Calculated properties

- TlI-type SnS: the RPA on formation and cohesion (on r2SCAN's orbitals) (remark: from white Sn) RPA energy of formation ΔEf -0.53 eV per atom; vs experimental value: SnS (Pnma): formation enthalpy -100 kJ/mol (298 K)